hydroxylated α-cristobalite SiO2(101) (single silanols, 4.9 OH/nm²), band of the C-C stretch of CH bonded to two C and Ru (mixed with the bend of CH bonded to two C and Ru; the higher in wavenumber of 2 such; 2 modes per cell) at the reacting site after the step O-H* + RuCp2 → O-Ru(C5H5)* + CpH, cell area 1.6 nm²; r2SCAN+rVV10 (remark: such values missed their lab check in r2SCAN+rVV10; the product may have lower forms); ω_harm (intensity-weighted mean): 1370 cm-1; vibrational wavenumber in the harmonic approximation with hydrogen exchanged for deuterium: 1343 cm-1